1. SnSi5 (Imm2): GW (G0W0@r2SCAN) theoretical bandgap energy 0.9 eV